| Compound | Space group | Case | Theory | Remark | Result |
|---|---|---|---|---|---|
| Fe₆Ga₂B | P31m | neutral Fe_Ga, 27-atom cell, from the pure elements | AM05 | doubtful: it includes the strain energy of another functional's geometry | formation enthalpy 1.39 eV |
| Hf3Si2 | P4/mbm | Rh substituting for Si, 1 in 12 | r2SCAN | - | density of electronic states g(E) within roughly 0.4 eV on either side of the Fermi level 0.657 states/eV per atom |
| Cd₄Se₃Te | P4̄m2 | - | HSE06 | - | computed maximum bandgap in the neighbourhood of the Fermi energy 1.313 eV; computed E_LUMO − E_HOMO 1.313 eV |
| Ni₅PtAl₂ | I4/mmm | - | PBEsol | - | bulk modulus B 210 GPa |
| Sn5Ge7 | P-4m2 | B substituting for Ge (site 4 of 4), 1 in 14 | MACE-MPA-0 (machine-learned potential) | - | substitution energy 1.06 eV |
| GaAlP₂ | C2 | Pb_Al (site 2 of 3), 1 in 9 | HSE06 | doubtful: it includes the strain energy of another functional's geometry | substitution energy 3.07 eV |
| barium titanate | P2₁/m | (001) surface plane, 18.9 Å film | vdW-DF | - | E_vac − E_VBM 4.91 eV |
| Sr₂CaIr | Pnma | neutral Vac_Ir, 32-atom cell | r2SCAN | - | density of electronic states g(E) within roughly 0.4 eV on either side of the Fermi level 0.605 states/eV per atom |
| Sc₆RuGa₂ | P6̄2m | (101̄0) surface plane, 6.6 Å film | r2SCAN | - | computed Eg 0.00 eV |
| InAsS₃ | - | freestanding sheet | HSE06 | - | computed maximum bandgap in the neighbourhood of the Fermi energy 1.669 eV; computed E_LUMO − E_HOMO 1.669 eV |
| Na₃BiO₄ | P2/c | (010) surface plane, 13.4 Å film | PBEsol | - | E_vac − E_VBM 4.74 eV |
| Hf2ZrS4Se2 | - | neutral Hf vacancy (site 2 of 2) in a sheet, 36-atom cell | PBEsol | - | WF 6.17 eV |